DFT results

r²SCAN predicts that InAu<sub>2</sub>Ag<sub>4</sub> in C2/m, no. 12 has a resistivity times mean free path along worst axis of 18.4 ×10⁻¹⁶ Ω m².
r²SCAN gives In11Sn in P6/mmm an interband ε2 (0.5 eV) of 181, an interband ε2 (0.75 eV) of 93, an interband ε2 (1 eV) of 65, an interband ε2 (1.25 eV) of 54, an interband ε2 (1.5 eV) of 31 and an interband ε2 (2 eV) of 14.
r²SCAN predicts that GaMg<sub>2</sub>Sr<sub>2</sub> in C2/c, no. 15 has an elastic constant (C11) of 44.3 GPa, an elastic constant (C12) of 20.8 GPa, an elastic constant (C13) of 16.1 GPa, an elastic constant (C22) of 42.4 GPa, an elastic constant (C23) of 18.1 GPa and an elastic constant (C33) of 53.6 GPa.
r²SCAN predicts that PuRhAgO<sub>6</sub> in C2/c, no. 15 has a theoretical band gap with spin-orbit coupling of 0.00 eV.